Calculations on the product complex of the gas-phase ligand exchange MoCl5 + AlH3 → MoHCl4 + AlH2Cl (doublet) with ωB97X-D3(BJ) (ωB97X-V for some structures) yield a ΔS(298 K, 1 bar) relative to separated reactants of -141.6 J/(mol K).
With DD-RSH-CAM, we obtain for an Au-on-Si substitution in zinc-blende Ge0.5Si0.5 (F-43m) (remark: spin-orbit coupling matters here, and is left out; less sure for a partly filled d or f shell) a (+1/0) donor level above the valence band of 0.28 eV, a (+1/0) donor level below the conduction band of 0.73 eV, a (0/−1) acceptor level above the valence band of 0.61 eV and a (0/−1) acceptor level below the conduction band of 0.39 eV.
With PBE0-D3(BJ), we obtain for the gas-phase reaction Mo(acac)3 + NH3 → Mo(NH2)(acac)2 + Hacac (acac: acetylacetonato) (remark: not checked against measurements) a molar enthalpy of reaction, Δ_rH_m, at 298 K of 150.8 kJ mol⁻¹ and a reaction entropy change at 298 K, 1 bar of 66 J/(mol K).
With PBEsol + Landauer transport, we obtain for Ti solute at the Ir Σ5(310)[001] STGB (fcc) (substituting for Ir, 1.07 solute atoms per nm²) (remark: the same calculation in r2SCAN missed its lab check on pure metals' clean boundaries; may not be converged) an impurity-induced excess boundary resistance (resistance × area) of 0.055 fΩ m², a RA of 0.839 fΩ m², a ⟨R⟩, average electron reflection probability of 63.3 % and a Landauer conductance per unit cross-sectional area of 0.7549 ×10¹⁵ S/m².
With r²SCAN+rVV10, we obtain for free-standing 1T-HfSe2 monolayer with Mo at the Hf site (remark: a shallow level, mostly set by the cell's size; depends on the cell's size; such values missed their lab check) a (0/−1) acceptor level above the valence band of 0.17 eV, a (0/−1) acceptor level below the conduction band of 0.78 eV and a (0/-1) transition level referenced to vacuum of -5.73 eV.
With scalar-relativistic LDA, we obtain for an isolated system of two neutral neon atoms (lowest electronic state found, relative to the separate atoms) (remark: the same calculation in r2SCAN missed its lab check on noble gases' repulsion below 80 eV) an interaction energy at a separation of 2.4 Å of -0.009 eV and an interaction energy at a separation of 2.6 Å of -0.020 eV.
Calculations on the reaction H* + H* → H2(g) (recombinative desorption) at neighbouring atoms of two dimers in one row (Si-H and Si-H) on otherwise clean Si(001)-2×1, with one Sb atom in the nearest like top site that isn't bonded to the site (2.36 nm² cell) with r²SCAN+rVV10 (remark: this method missed its lab check on barriers; a bare dimer is flat rather than buckled in some state) yield a forward activation energy of 2.28 eV and a reverse reaction barrier relative to the adsorbed product state of 0.13 eV.
With rev-vdW-DF2, we obtain for the CH3C(O)O + O → CH2C(O)O + OH reaction with all species adsorbed on Rh(211) a C-H bond length in the transition state (breaking bond) of 1.39 Å, a r(H···O) of the newly forming bond in the transition structure of 1.33 Å, a magnitude of the imaginary vibrational wavenumber at the saddle point, slab kept rigid of 1579 1/cm, a total net Bader charge of the adsorbed species in the TS geometry of -1.27 e and a zero-point energy contribution to the forward activation barrier of -0.17 eV.
With RPBE, we obtain for Mo self-diffusion along the Σ13 (510)[001] symmetric tilt grain boundary in bcc Mo (remark: the same calculation in r2SCAN missed its lab check; may depend on the cell's width) a Mo self-interstitial migration energy along [1-50] of 2.12 eV.
Calculations on O-deficient site (V_O) with added H close to the a-HfO2/a-InGa3Zn2O8 interface (2.5 Å into the amorphous InGa3Zn2O8 from interface 1) with r2SCAN (remark: one site in one model; includes a wider rearrangement of the stack; a lower structure may be missing; the passivant doesn't stay bonded at the defect; not checked against measurements) yield a passivation reaction energy referenced to H2 molecules, with the Fermi level at mid-gap of amorphous InGa3Zn2O8 (negative = exothermic) of -1.86 eV.
Calculations on a F interstitial in wurtzite GaN (charge -1, C3v symmetry, local vibrational mode: the 3rd highest of 4 found about its light atoms, 2-fold degenerate, in a phonon gap) with RPBE at r²SCAN's lattice (remark: its lab check passed, but had no case like this; further local modes may be missing) yield a harmonic vibrational wavenumber of 398 1/cm.
With ωB97M-V//ωB97X-D3(BJ), we obtain for gaseous Hf(OtBu)4 (name: tetrakis(tert-butoxo)hafnium) an O 2p contribution to the orbital from which the electron is removed in vertical ionisation of 73 %, a C 2p contribution to the orbital from which the electron is removed in vertical ionisation of 19 % and a root-mean-square radius of the orbital emptied on vertical ionisation of 2.5 Å.
Calculations on perovskite-phase BaTiO3 with 1 magnesium and 2 tantalum co-substituted for titanium in every 8 formula units (lowest arrangement found, stress-free, space group Cm, pseudocubic axes a ≤ b ≤ c, single domain at 0 K and fixed strain) with r²SCAN+rVV10 with PBEsol's Born charges and ε∞ (remark: this method missed its lab check; the cell is polar, so this may be a frozen ferroelectric's response) yield a smallest principal value of the zero-frequency dielectric tensor of 48.7, an intermediate principal static dielectric constant of 67.7 and a largest principal component of the total (electronic + ionic) static dielectric tensor of 69.2.
With dielectric-dependent range-separated hybrid r²SCAN, we obtain for Na substituting for In in free-standing monolayer InSe (remark: the same atoms are lower as another defect; such values missed their lab check) a (0/−1) acceptor level above the valence band of 1.84 eV, a (0/−1) acceptor level below the conduction band of 1.34 eV, a (0/-1) transition level referenced to vacuum of -5.11 eV, a (+2/0) transition level above the valence band of 0.43 eV, a (+2/0) transition level below the conduction band of 2.75 eV and a (+2/0) transition level referenced to vacuum of -6.51 eV.
With r²SCAN+rVV10, we obtain for polar o-HfO2 (110) (bulk Pmn2_1, free-standing slab, 5 cation layers) (indexed on a 3.4 × 5.1 × 3.8 Å cell, with 2 × (O replaced by NH) on each face per 47 Å² cell) (remark: not checked against measurements) an average bond length of 4-fold coordinated surface N of 2.10 Å, an average net atomic charge (Bader) of surface nitrogen with 4 cation neighbors of -1.67 e, an avg. M–NH2 bond length (surface NH2, bound to 2 cations) of 2.37 Å, a mean Bader charge of surface μ_2-NH2 of -0.67 e, an average bond length of 2-fold coordinated surface O of 2.04 Å and an average net atomic charge (Bader) of surface oxygen with 2 cation neighbors of -1.31 e.
Calculations on a free-standing (001) slab of polar orthorhombic (Pca21) HfO2 with 6 cation layers (polar axis c, 1×2 cell, with 2 × (OH⁻ added on the positive face and H⁺ added on the negative face), doped with 1 Mg for Hf and 1 O vacancy per 52 Å² cell, dopants in the outermost cation layer at the polarization's negative face) with PBEsol on r²SCAN+rVV10 geometries (remark: not checked against measurements) yield a solution energy (taking up rock-salt MgO and giving off monoclinic HfO2) of -0.230 eV per Mg.
Calculations on the reaction Zr* + 4 F* + TMEDA(g) → Zr vacancy + ZrF4(TMEDA)(g) (TMEDA = tetramethylethylenediamine) at a top Zr atom (originally bonded to already come out onto the surface, 6.4 Å from its site, and has 6 F) on fluorinated m-ZrO2(-111) with 18.0 F/nm² (in a rebuilt form of the surface, 1.33 nm² cell) with r²SCAN+rVV10 (remark: not checked against measurements; the surface has many rebuilt forms, and lower ones may exist; the surface is metastable, as it has a lower form) yield a total reaction energy per atom removed of 0.49 eV.
Calculations on O interstitial in amorphous In-Ga-Zn-O (In:Ga:Zn = 1:2:1) (charge -1, with O bonded to Ga at 1.98 Å, Zn at 2.04 Å, Ga at 2.06 Å) with r2SCAN (remark: a learned potential made the glass; a lower form of another sort isn't counted) yield an AIM charge q(O) of that atom of -1.04 e.
With harmonic transition-state theory on rev-vdW-DF2, we obtain for the elementary step Ni(CO)4* → Ni(CO)3* + CO* over the Al/Ni termination of NiAl(110) after deposition of 12.8 Al atoms per nm² (0.94 nm² cell) (remark: this method missed its lab check on clean surfaces' barriers; the surface itself rearranges; an adsorbed state may be short-lived; the saddle has no imaginary mode on a rigid slab; may be too fast, as any rise to the separated fragments isn't counted) a log₁₀ of the forward rate constant k_f (s⁻¹) at 200 °C of 5.3, a log₁₀ of the forward rate constant k_f (s⁻¹) at 300 °C of 6.3 and a log₁₀ of the forward rate constant k_f (s⁻¹) at 400 °C of 6.9.
Calculations on Ga on In's site next to interstitial H in bixbyite In2O3 (Ia-3) (charge +1, on the In site with 6 O at 2.13 to 2.23 Å, atom: O with 1 H at 0.99 Å, 3 In at 2.19 to 2.24 Å and 1 O at 2.57 Å, 1.0 Å from the defect) with PBEsol ΔSCF on r²SCAN geometries (remark: such values missed their lab check) yield an O 1s core-level shift relative to the perfect crystal of 1.95 eV.
Calculations on gaseous AlHF2⁺ (doublet, cation of: difluorohydridoaluminium) with ωB97X-D3(BJ) yield a ZPE of 0.211 eV.
With ωB97M-V/SMD//B3LYP-D4, we obtain for HF/H3PO4-induced Si–O scission in Si(OSiH3)2F-OSiH3 (a cluster mimicking SiO2) in aqueous medium (3 further explicit waters, etchant at 1 mol/L, its parts already together, associative path) (remark: this method missed its lab check) a Gibbs free energy of the reactant complex relative to the separated reactants at 25 °C of 31.3 kJ mol⁻¹, a ΔG at 25 °C from the separated reactants to the first transition state (Si–F bond formation with hydrogen transfer) of 60.0 kJ mol⁻¹, a Gibbs free energy of the first intermediate (adduct) relative to the separated reactants at 25 °C of 43.2 kJ mol⁻¹, a G_rel of intermediate 2 (adduct, 25 °C, reference: reactants at infinite separation) of 48.3 kJ mol⁻¹, a Gibbs energy ΔG of the Si–O bond-breaking transition state TS3 at 25 °C referenced to infinitely separated reactants of 53.9 kJ mol⁻¹ and a Gibbs free energy of the product complex relative to the separated reactants at 25 °C of 34.2 kJ mol⁻¹.
Calculations on interstitial O at the (103)[010] symmetric tilt grain boundary in C11b WSi2 (one solute atom per 1.00 nm²) with PBEsol (remark: not checked against measurements) yield a Rice-Wang strengthening energy per solute atom (positive = strengthening, negative = embrittling), solute left at its as-cleaved site of -3.28 eV.
With B2GP-PLYP-D3(BJ)//ωB97X-D3(BJ), we obtain for the ionizing collision of an electron with a free HOI molecule producing IO + H⁺ + 2e (remark: not checked against measurements) a thermochemical onset at 0 K of 17.73 eV.